Ni2Ag3Cu2Ga (Pmmm, orthorhombic), P = 6 GPa
functional: DFT-PBEsol
computed energy band gap: 0.0 eV

In3BP4 (P-43m, cubic)
functional: GLLB-SC
hole effective mass mh* harmonically averaged over directions: 0.506 m0

BIn2N3 (P3m1, trigonal)
functional: DFT-PBEsol
electron band mass: 0.07 m0

MgZn2O3 (Cmc2_1, orthorhombic), Cmc21-ordered, unlike-pair fraction 33%
functional: MACE-MPA-0 (machine-learned potential)
heat of formation: -2.0 eV per atom

SnGeSiN4 (Pm, monoclinic)
functional: DFT-PBE
computed energy band gap: 1.5 eV

ZrTi3O8 (C222, orthorhombic), ε_biax = -1.5% in the (010) plane
functional: PET-OMat-S (machine-learned potential)
cell volume per atom: 12 Å3/atom

rock-salt InN (Fm-3m, cubic)
functional: DFT (r2SCAN)
K0: 186 GPa
experiment: bulk modulus 170 GPa (rocksalt)

AlB3As4 (Imm2, orthorhombic)
functional: HSE06@PBE
computed energy band gap: 0.9 eV

cubic Rb2S
functional: rSCAN
computed energy band gap: 2.4 eV

InGaAl2O6 (R3, rhombohedral), P = 2.5 GPa
functional: MACE-MPA-0 (machine-learned potential)
cell volume per atom: 10 Å3/atom

TaRu3 (R-3m, rhombohedral)
functional: DFT-PBE
heat of formation: -0.2 eV per atom

Ge4NH4Br, two-dimensional (2D) nanosheet
functional: DFT-PBEsol
thickness between the outermost atoms: 4.248 angstrom
a: 4.738 angstrom
unit cell dimension b: 6.807 angstrom
average distance from the Br site to its first coordination shell: 2.372 angstrom